Simulation summary

the study of a defect in DD-RSH-CAM (with r2SCAN's lattice and size correction) gives Cu at an interstitial site (Cu(i)) in monoclinic Ga2O3 a distance of the deepest charge transition level from the closer band edge, calculated with DD-RSH-CAM of 2.37 eV.

the study of a defect in DD-RSH-CAM (on r2SCAN's structures) predicts that Cu at an interstitial site (Cu(i)) in BaSrO2 in R-3m has a distance of the deepest charge transition level from the closer band edge, calculated with DD-RSH-CAM of 2.20 eV.

the study of a defect in DD-RSH-CAM (on r2SCAN+rVV10's structures) gives an O-site vacancy (V(O)) in BaZr(AsO4)2 in C2/m a distance of the deepest charge transition level from the closer band edge, calculated with DD-RSH-CAM of 3.92 eV and a DD-RSH-CAM donor ionisation energy E_CBM − ED of the anion vacancy of 4.18 eV.

a hydrogen-like model (on r2SCAN's band mass) gives H at an interstitial site (H(i)) in c-In2O3 (remark: a hydrogen-like estimate) a distance of the deepest charge transition level from the closer band edge, calculated with DD-RSH-CAM of 0.03 eV and an EC − ED of interstitial hydrogen (DD-RSH-CAM) of 0.03 eV.

the study of a defect in DD-RSH-CAM (in r2SCAN+rVV10's lattice) gives an I-site vacancy (V(I)) in Cs2HfI6 in Fm-3m a distance of the deepest charge transition level from the closer band edge, calculated with DD-RSH-CAM of 1.00 eV and a DD-RSH-CAM donor ionisation energy E_CBM − ED of the anion vacancy of 1.00 eV.

a hydrogen-like model (on r2SCAN's band mass) gives H at an interstitial site (H(i)) in HgCdO2 in C2/m (remark: a hydrogen-like estimate) a distance of the deepest charge transition level from the closer band edge, calculated with DD-RSH-CAM of 0.07 eV and an EC − ED of interstitial hydrogen (DD-RSH-CAM) of 0.07 eV.